[ωB97M-V//ωB97X-D3(BJ)] gaseous AlH2(OH2), name: aquadihydridoaluminium: weight of Al-centered 3p orbitals in the vertical-ionization hole orbital = 58 %, weight of Al-centered 3s orbitals in the vertical-ionization hole orbital = 22 %, weight of H-centered 1s orbitals in the vertical-ionization hole orbital = 13 %, weight of the vertical-ionisation hole orbital outside the span of the occupied free-atom shells = 7 %, root-mean-square (RMS) radius of the orbital from which the electron is removed in vertical ionization = 1.8 Å
[ωB97M-V//ωB97X-D3(BJ)] gaseous AlMe(iPr), name: isopropyl(methyl)aluminium: weight of Al-centered 3p orbitals in the vertical-ionization hole orbital = 42 %, weight of Al-centered 3s orbitals in the vertical-ionization hole orbital = 26 %, weight of C-centered 2p orbitals in the vertical-ionization hole orbital = 17 %, weight of H-centered 1s orbitals in the vertical-ionization hole orbital = 5 %, weight of the vertical-ionisation hole orbital outside the span of the occupied free-atom shells = 7 %, root-mean-square (RMS) radius of the orbital from which the electron is removed in vertical ionization = 1.9 Å